Simulation summary

monoclinic ZnSc4S2 (space group P2_1/m), substitutional Cl impurity at the S site, 1-in-8 replacement by PBEsol -> substitution energy 1.30 eV
triclinic Ga4In2P3As3 (space group P1), substitutional Sn impurity at the In site (next to 2 As and 2 P), 1-in-4 replacement by r2SCAN+SOC (remark: doubtful: it includes the strain energy of another functional's geometry) -> substitution energy 1.27 eV
monoclinic AgNCO (space group P2_1/m), substitutional As impurity at the N site, 1-in-8 replacement by rVV10 -> substitution energy 1.38 eV
Sr2Ir3AuGa4 (space group C222), Ge substituting for Ga (site 1 of 3), 1 in 12 by PBEsol -> substitution energy -0.03 eV